DFT results

compound & system & functional & remark & reaction energy (each species adsorbed separately) [eV] \\
\hline
reaction Ru(CH3C(O)CHC(CH2)O)(acac)2* → Ru(acac)2* + CH3C(O)CHC(CH2)O* on Ru(0001) precovered with 15.7 Si per nm² & 1.59 nm² cell, acac: acetylacetonate & r2SCAN+rVV10//rev-vdW-DF2 & this method puts whole depositions too far uphill; the search may have missed a lower arrangement of the layer & -2.46 \\
decomposition of adsorbed HCOOH to adsorbed HCO and adsorbed OH on Mo(110) with 5.3 preadsorbed Cl atoms per nm² & 1.12 nm² cell & optB88-vdW//rev-vdW-DF2 & not checked against measurements; the layer rearranges into a higher form than its reference, and a lower one may exist & -1.39 \\